Relaxed structures from a DFT study of these cases:
- bulk wurtzite AlN; stress-free
- bulk hcp Ru; stress-free
- a shorted capacitor of wurtzite AlN (0001) between Ru(0001) electrodes; 8 cation planes thick, hcp Ru strained to fit the film, abrupt single-domain model

They can include metastable forms, forms that only their symmetry keeps from distorting, and reference structures, such as a clean host or a free molecule. Many lattices were held, and may come from another functional. Learned potentials proposed many of the starting structures, and made any amorphous part.

A periodic stack of film and electrode (24 Al, 25 N and 24 Ru atoms), relaxed in r2SCAN+rVV10 with its third lattice vector free:
73
Lattice="0 5.3705 0 -4.651 2.6853 0 2.4966 0.4486 33.4036" pbc="T T T"
N -1.511 2.68 1.888
N -3.053 5.354 1.887
N 0.038 5.36 1.886
Al -3.061 3.568 2.472
Al 0.044 3.568 2.467
Al -1.509 6.257 2.47
N -3.059 3.569 4.368
N 0.044 3.57 4.365
N -1.507 6.256 4.367
Al -1.507 2.676 4.95
Al -3.058 5.36 4.951
Al 0.042 5.359 4.951
N -1.507 2.676 6.847
N -3.058 5.36 6.848
N 0.043 5.36 6.848
Al -3.058 3.57 7.432
Al 0.043 3.57 7.432
Al -1.508 6.256 7.43
N -3.058 3.57 9.33
N 0.043 3.571 9.33
N -1.508 6.256 9.325
Al -1.508 2.673 9.913
Al -3.056 5.362 9.913
Al 0.041 5.362 9.913
N -1.508 2.672 11.81
N -3.055 5.363 11.81
N 0.039 5.363 11.81
Al -3.058 3.571 12.388
Al 0.043 3.571 12.389
Al -1.508 6.256 12.409
N -3.059 3.572 14.278
N 0.042 3.571 14.28
N -1.509 6.257 14.321
Al -1.51 2.698 14.879
Al -3.077 5.351 14.881
Al 0.061 5.352 14.879
N -1.508 2.706 16.776
N -3.081 5.35 16.781
N 0.07 5.348 16.776
Al -1.504 6.259 17.226
Al 0.042 3.573 17.439
Al -3.057 3.572 17.465
N -1.468 6.268 19.07
Ru -0.635 2.321 20.145
Ru -0.649 4.845 20.149
Ru -3.014 3.582 20.197
Ru -3.1 6.278 20.157
Ru 0.86 2.242 22.249
Ru -1.453 3.586 22.249
Ru 0.862 4.919 22.251
Ru -1.45 6.272 22.313
Ru -0.682 2.245 24.388
Ru 1.637 3.582 24.388
Ru -0.68 4.924 24.389
Ru 1.65 0.9 24.466
Ru 0.862 2.248 26.561
Ru -1.439 3.584 26.561
Ru 0.863 4.913 26.562
Ru -1.46 6.271 26.586
Ru 1.669 0.894 28.696
Ru -0.678 2.239 28.705
Ru 1.628 3.565 28.694
Ru -0.686 4.949 28.69
Ru -1.335 3.642 30.74
Ru 0.86 4.931 30.71
Ru 0.874 2.111 30.754
Ru -1.565 6.34 30.779
N 0.98 1.35 32.827
N -0.573 4.008 32.81
N -2.099 6.696 32.851
Al -2.119 3.122 33.389
Al 0.986 3.127 33.391
Al -0.56 5.803 33.387

A periodic stack of film and electrode (24 Al, 25 N and 24 Ru atoms), relaxed in r2SCAN+rVV10 with its third lattice vector free:
73
Lattice="0 5.3705 0 -4.651 2.6853 0 1.0774 0.6824 33.4639" pbc="T T T"
N -1.571 2.647 1.889
N -0.041 5.328 1.881
N -3.138 5.35 1.88
Al -3.134 3.547 2.465
Al -0.032 3.547 2.493
Al -1.583 6.23 2.486
N -3.131 3.548 4.36
N -0.03 3.548 4.378
N -1.58 6.232 4.373
Al -1.582 2.653 4.966
Al -3.13 5.336 4.967
Al -0.028 5.34 4.967
N -1.581 2.653 6.855
N -3.129 5.337 6.855
N -0.028 5.34 6.856
Al -0.029 3.548 7.45
Al -3.129 3.549 7.454
Al -1.579 6.234 7.452
N -0.028 3.549 9.34
N -3.128 3.55 9.342
N -1.579 6.235 9.341
Al -1.578 2.655 9.938
Al -3.13 5.341 9.939
Al -0.028 5.34 9.936
N -1.578 2.656 11.829
N -3.13 5.342 11.83
N -0.029 5.341 11.825
Al -3.131 3.55 12.424
Al -0.03 3.554 12.427
Al -1.577 6.235 12.426
N -3.133 3.55 14.314
N -0.032 3.557 14.319
N -1.576 6.235 14.318
Al -1.583 2.656 14.911
Al -3.132 5.341 14.908
Al -0.027 5.345 14.927
N -1.582 2.654 16.799
N -3.134 5.343 16.793
N -0.023 5.348 16.837
Al -0.039 3.549 17.443
Al -1.59 6.229 17.445
Al -3.112 3.566 17.454
Ru -2.021 4.242 19.914
Ru 0.32 5.565 19.913
Ru 0.315 2.885 19.953
Ru -2.017 6.911 19.96
Ru -0.466 1.547 22.035
Ru -2.793 2.901 22.023
Ru -0.453 4.217 22.027
Ru -2.777 5.574 22.018
Ru 0.326 2.894 24.144
Ru -2.005 4.233 24.134
Ru 0.315 5.566 24.135
Ru -2.016 6.925 24.148
Ru -0.462 1.547 26.255
Ru -2.787 2.888 26.316
Ru -0.445 4.239 26.315
Ru -2.791 5.581 26.313
Ru -2.004 6.913 28.441
Ru 0.305 2.895 28.453
Ru -2.005 4.232 28.478
Ru 0.321 5.578 28.452
Ru -2.809 2.822 30.509
Ru -2.817 5.63 30.503
Ru -0.463 1.546 30.577
Ru -0.357 4.24 30.552
N -2.016 4.23 31.649
N 1.032 4.229 32.784
N -0.505 6.915 32.838
N -2.053 4.228 33.061
Al 0.968 5.981 33.448
Al -2.057 6.106 33.445
Al -0.436 3.284 33.46
